Calculated properties

DFT-LDA predicts that a (100)-oriented rutile vanadium dioxide surface in P4₂/mnm, no. 136 (d_slab = 6.9 Å) (remark: doubtful) has an electron work function of 5.9 eV. In experiments on VO2 (P21/c), the work function is 4.81 eV.

DFT (PBEsol) predicts that the (100) surface of ZrO2 in Pca21 (5.3 Å film) has a calculated energy band gap of 3.8 eV. When bulk ZrO2 (phase not stated) is measured, the band gap is 5.8 eV (indirect).